When SrMgS4 (I422) is calculated with HSE06+D3, the net magnetization is 0.00 μB per atom.
We ran r2SCAN+rVV10 on Cs2Se2O5 (#15) and found that its net magnetization is 0.00 μB per atom.
We ran r2SCAN+D4 on SiPCl (#156) and found that its net magnetization is 0.00 μB per atom.
We ran PBE on Pd2GaAl2 (#164) and found that its net magnetization is 0.00 μB per atom.
When ThSnI6 (P-31c) is calculated with r2SCAN+rVV10, the net magnetization is 0.00 μB per atom.
When IrSiAs (#31) is calculated with r2SCAN, the net magnetization is 0.00 μB per atom.
When Rb2Br3ClF2 (#107) is calculated with r2SCAN, the net magnetization is 0.00 μB per atom.
When ZrTiS6 (#11) is calculated with r2SCAN+rVV10, the net magnetization is 0.00 μB per atom.
When ScGa3O6 (#33) is calculated with r2SCAN, the net magnetization is 0.00 μB per atom.
When KSe (#194) is calculated with r2SCAN+rVV10, the net magnetization is 0.00 μB per atom.
When cubic Na3SbSe4 is calculated with r2SCAN+rVV10, the net magnetization is 0.00 μB per atom.
We ran PBE on YbCuSiH (#129) and found that its net magnetization is 0.00 μB per atom.
When CdZnV4O12 (#2) is calculated with r2SCAN, the net magnetization is 0.00 μB per atom.
We ran optB86b-vdW on SnI2 (#59) and found that its net magnetization is 0.00 μB per atom.
We ran r2SCAN+rVV10 on BiSeBr (#62) and found that its net magnetization is 0.00 μB per atom.
We ran r2SCAN+rVV10 on TlBiS2 (#129) and found that its net magnetization is 0.00 μB per atom.
When CuScCl4 (#7) is calculated with r2SCAN+D4, the net magnetization is 0.00 μB per atom.
We ran r2SCAN on SrZn3O4 (P63mc) and found that its net magnetization is 0.00 μB per atom.
When CaBiO2Br (#107) is calculated with r2SCAN, the net magnetization is 0.00 μB per atom.
We ran r2SCAN on CsNaPb2Te3 (R3m) and found that its net magnetization is 0.00 μB per atom.
We ran r2SCAN on Rh4SiP (P4/mmm) and found that its net magnetization is 0.00 μB per atom.
When ZrSnTe (#129) is calculated with r2SCAN, the net magnetization is 0.00 μB per atom.
We ran r2SCAN on CuPtAsS2 (Cmc21) and found that its net magnetization is 0.00 μB per atom.
We ran r2SCAN on LaMoSbO6 (P-421m) and found that its net magnetization is 0.00 μB per atom.
We ran r2SCAN on TlSbTe2 (#194) and found that its net magnetization is 0.00 μB per atom.
We ran r2SCAN+D4 on ScTeI (#11) and found that its net magnetization is 0.00 μB per atom.
When ZnIBr2Cl (#15) is calculated with r2SCAN+rVV10, the net magnetization is 0.00 μB per atom.
When KIO3 (#33) is calculated with r2SCAN+rVV10, the net magnetization is 0.00 μB per atom.
We ran HSE06 on Dion–Jacobson RbBiNb2O7 and found that its net magnetization is 0.00 μB per atom.
We ran r2SCAN+rVV10 on Mn2TlAsSe (#107) and found that its net magnetization is 0.00 μB per atom.
We ran r2SCAN+rVV10 on TiCoCuSi (#216) and found that its net magnetization is 0.00 μB per atom.
We ran r2SCAN on Li4Pd7Ge6 (#229) and found that its net magnetization is 0.00 μB per atom.